First-principles data

When F₆GaTa in No. 225 is calculated with DFT-r2SCAN, the density is 3.26 g/cc, the E_hull (compound itself excluded from the hull) is 50 meV atom⁻¹ and the cohesive energy (E_coh) is 5.04 eV atom⁻¹.
We ran r²SCAN+rVV10 on LuTe₃ in No. 11 and found that its density is 7.35 g/cc, its cohesive energy (E_coh) is 3.89 eV atom⁻¹ and its total density of states (TDOS) at EF is 0.333 per eV per atom.
When Li3Pt4Al in P-6m2 is calculated with DFT-r2SCAN, the density is 12.52 g/cc, the cohesive energy (E_coh) is 4.55 eV atom⁻¹ and the total density of states (TDOS) at EF is 0.40 per eV per atom.
When Ba₄HIN₂ in No. 166 is calculated with r²SCAN+rVV10, the density is 5.36 g/cc, the E_hull (compound itself excluded from the hull) is 16 meV atom⁻¹ and the cohesive energy (E_coh) is 3.79 eV atom⁻¹.